DFT results

| compound | case | method | remark | result |
|---|---|---|---|---|
| uncovered (0001) face of cobalt | N atom (bonded to 3 C, and to Co of the surface) of intact adsorbed NEt3, at a coverage of 1.19/nm² | r²SCAN+rVV10 | - | length of the N–C bond 1.49 angstrom; N–Co bond length to the surface 2.28 angstrom; height z (z = 0 at the top heavy atom of the adsorbate-free surface) 2.6 angstrom |
| OH-terminated amorphous SiO2 (4.1 OH nm⁻²) | band of the rock of CH3 bonded to N (the 3rd highest in wavenumber of 4 such; 2 modes per cell) at the reacting site after the step O-H* + SiMe2(NMe2)2 → O-SiMe(NMe2)2* + CH4, lateral cell size 1.5 nm² | r²SCAN+rVV10 | one small patch, and a learned potential made the glass; the product may have lower forms | weight of the assigned motion in the band 75 % |
| amorphous In2O3 | O atom (bonded to 4 In; 3.46 Å from the defect) at an O vacancy holding one H (charge +1; as H on metal; the missing O was bonded to 3 In; nearest metals In at 2.1 Å, In at 2.2 Å, In at 2.3 Å, In at 3.1 Å and In at 3.2 Å) | HSE06 on r²SCAN geometries | such values missed their lab check; a learned potential made the glass | C_Q(¹⁷O) -2.88 MHz |
| the reaction Ru(C2H5)Cp(CO)2* → RuCp(CO)2* + C2H5* on Ru(10-15) precovered with 11.8 H per nm² | 1.69 nm² cell | optB88-vdW//rev-vdW-DF2 | the same calculation in rev-vdW-DF2 missed its lab check on clean surfaces' barriers; it binds differently on the clean surface | ΔE_TS relative to the clean surface (gas-phase reference for both) 0.92 eV |